{"formula": "SiH3(NiPr2) on bare tetragonal rutile SnO2(110)", "case": "undissociated, 0.78 molecules/nm²", "xc": "rev-vdW-DF2//r2SCAN+rVV10", "remark": "not checked against measurements; depends on the slab's thickness; at best metastable, as a reacted form is lower in r2SCAN+rVV10", "adsorption energy (negative if bound) [eV]": -1.25}
{"formula": "MoH2Cp2 adsorbed on Si-terminated tetragonal MoSi2(112) precovered with 3.6 N(CH3)2 per nm²", "case": "1.65 nm² cell", "xc": "r2SCAN+rVV10//rev-vdW-DF2", "remark": "the same calculation in rev-vdW-DF2 missed its lab check on clean surfaces", "adsorption energy (negative if bound) [eV]": -0.71}
{"formula": "CH3CHCH2* on Si-terminated CoSi2(111) precovered with 16.1 Si*/nm²", "case": "simulation cell of 1.12 nm² in the surface plane", "xc": "rev-vdW-DF2", "remark": "this method missed its lab check on clean surfaces", "adsorption energy (negative if bound) [eV]": -1.23, "change in adsorption energy from the clean surface (positive if weaker) [eV]": -0.58}
{"formula": "HCOOH adsorbed on hydroxylated β-Ga2O3(010), with 5.8 terminal OH and 5.8 bridging OH per nm²", "case": "coverage 0.73 per nm², intact", "xc": "r2SCAN+rVV10", "remark": "not checked against measurements; partly dissociated, with a bond stretched by over 18%; at best metastable, as a reacted form is lower in r2SCAN+rVV10", "adsorption energy (negative if bound) [eV]": -1.30}
{"formula": "RhCl3 adsorbed on Rh(111) precovered with 6.0 Cl per nm²", "case": "1.01 nm² cell", "xc": "r2SCAN+rVV10//rev-vdW-DF2", "remark": "the same calculation in rev-vdW-DF2 missed its lab check on clean surfaces; an adsorbed state may be short-lived; the slab's lower magnetic state isn't used", "adsorption energy (negative if bound) [eV]": -3.09}
{"formula": "GaMe3 adsorbed on bare ZrN(100)", "case": "coverage 0.73 per nm², intact", "xc": "vdW-DF2", "remark": "the same calculation in r2SCAN+rVV10 missed its lab check", "adsorption energy (negative if bound) [eV]": -1.06}
{"formula": "SiMe3(NMe2) adsorbed on hydroxylated α-Al2O3(0001), with 5.1 terminal OH and 5.1 bridging OH per nm²", "case": "coverage 0.73 per nm², intact", "xc": "rev-vdW-DF2//r2SCAN+rVV10", "remark": "not checked against measurements; a bond of the surface opens", "adsorption energy (negative if bound) [eV]": -0.62}
{"formula": "Cu(acac)2 adsorbed on Al/Cu-terminated η2-CuAl(001) (axes b < c < a)", "case": "acac: acetylacetonate", "xc": "optB88-vdW//rev-vdW-DF2", "remark": "the same calculation in rev-vdW-DF2 missed its lab check", "adsorption energy (negative if bound) [eV]": -4.70, "formation energy (against Cu(s), CH4(g), H2O(g) and H2(g)) [eV]": 6.82}
{"formula": "HI/θ-CuAl2(001) (Al termination, H precoverage 19.2 nm⁻²)", "case": "simulation cell of 1.46 nm² in the surface plane", "xc": "r2SCAN+rVV10//rev-vdW-DF2", "remark": "the same calculation in rev-vdW-DF2 missed its lab check on clean surfaces; the surface itself rearranges", "adsorption energy (negative if bound) [eV]": -0.25}
{"formula": "NF3 adsorbed on single-layer WS2 without a substrate", "case": "undissociated, 0.72 molecules/nm²", "xc": "HSE06-D3//r2SCAN+rVV10", "remark": "not checked against measurements", "adsorption energy (negative if bound) [eV]": -0.17}
{"formula": "Al(CH3)3 adsorption on NiAl(110) terminated by both Al and Ni, bearing 3.0 preadsorbed ethylcyclopentadienyl ligands per nm²", "case": "simulation cell of 1.64 nm² in the surface plane", "xc": "rev-vdW-DF2", "remark": "this method missed its lab check on clean surfaces; it may split as it lands", "adsorption energy (negative if bound) [eV]": -0.81}
{"formula": "N2H4 on the clean bixbyite In2O3(111) surface", "case": "undissociated, 0.56 molecules/nm²", "xc": "rev-vdW-DF2//r2SCAN+rVV10", "adsorption energy (negative if bound) [eV]": -1.36}